Calculated properties

Ca₂AgIn₅ (space group I4/mmm) by r²SCAN → volume-normalized absorption cross section of a small nanosphere in water (400–700 nm) 12 μm²/μm³, volume-normalized absorption cross section of a small nanosphere in water (700–1350 nm) 2.2 μm²/μm³
Mg₃Ir₄Al₇ (space group C2/m) by r²SCAN → volume-normalized absorption cross section of a small nanosphere in water (400–700 nm) 20 μm²/μm³, volume-normalized absorption cross section of a small nanosphere in water (700–1350 nm) 7.2 μm²/μm³
CsAuCl3 (space group Pm-3m) by r²SCAN+rVV10 → volume-normalized absorption cross section of a small nanosphere in water (400–700 nm) 9.2 μm²/μm³, volume-normalized absorption cross section of a small nanosphere in water (700–1350 nm) 47 μm²/μm³
La₂B₃Br (space group P-6m2) by r²SCAN → volume-normalized absorption cross section of a small nanosphere in water (400–700 nm) 18 μm²/μm³, volume-normalized absorption cross section of a small nanosphere in water (700–1350 nm) 7.7 μm²/μm³
MnCo₂ (space group Cmcm) by r²SCAN → volume-normalized absorption cross section of a small nanosphere in water (400–700 nm) 13 μm²/μm³, volume-normalized absorption cross section of a small nanosphere in water (700–1350 nm) 5.6 μm²/μm³
LaCo₃ (space group R-3m) by r²SCAN → volume-normalized absorption cross section of a small nanosphere in water (400–700 nm) 12 μm²/μm³, volume-normalized absorption cross section of a small nanosphere in water (700–1350 nm) 5.2 μm²/μm³
CuPt-ordered In₂SbAs by r²SCAN+rVV10 → volume-normalized absorption cross section of a small nanosphere in water (400–700 nm) 8.4 μm²/μm³, volume-normalized absorption cross section of a small nanosphere in water (700–1350 nm) 1.4 μm²/μm³
FeNi₄ (space group Immm) by r²SCAN → volume-normalized absorption cross section of a small nanosphere in water (400–700 nm) 12 μm²/μm³, volume-normalized absorption cross section of a small nanosphere in water (700–1350 nm) 4.0 μm²/μm³
Mg2Rh4Ga3 (space group C2/m) by r²SCAN → volume-normalized absorption cross section of a small nanosphere in water (400–700 nm) 18 μm²/μm³, volume-normalized absorption cross section of a small nanosphere in water (700–1350 nm) 6.9 μm²/μm³
VRhIr₄ (space group Cmmm) by r²SCAN → volume-normalized absorption cross section of a small nanosphere in water (400–700 nm) 6.5 μm²/μm³, volume-normalized absorption cross section of a small nanosphere in water (700–1350 nm) 2.2 μm²/μm³
V₂ZnGa (space group P4/mmm) by r²SCAN → volume-normalized absorption cross section of a small nanosphere in water (400–700 nm) 9.4 μm²/μm³, volume-normalized absorption cross section of a small nanosphere in water (700–1350 nm) 4.0 μm²/μm³
Ni₃ZnSi₅ (space group C2/c) by r²SCAN → volume-normalized absorption cross section of a small nanosphere in water (400–700 nm) 12 μm²/μm³, volume-normalized absorption cross section of a small nanosphere in water (700–1350 nm) 10 μm²/μm³
La₃Mg₃IrAu₂ (space group P-62m) by r²SCAN → volume-normalized absorption cross section of a small nanosphere in water (400–700 nm) 23 μm²/μm³, volume-normalized absorption cross section of a small nanosphere in water (700–1350 nm) 6.3 μm²/μm³
Zr₄NiBi₂ (space group I4/mcm) by r²SCAN → volume-normalized absorption cross section of a small nanosphere in water (400–700 nm) 14 μm²/μm³, volume-normalized absorption cross section of a small nanosphere in water (700–1350 nm) 5.1 μm²/μm³
Zr₂IrCu (space group P2₁/m) by r²SCAN → volume-normalized absorption cross section of a small nanosphere in water (400–700 nm) 14 μm²/μm³, volume-normalized absorption cross section of a small nanosphere in water (700–1350 nm) 5.1 μm²/μm³
Au₉Sn (space group C2/m) by r²SCAN → volume-normalized absorption cross section of a small nanosphere in water (400–700 nm) 24 μm²/μm³, volume-normalized absorption cross section of a small nanosphere in water (700–1350 nm) 2.2 μm²/μm³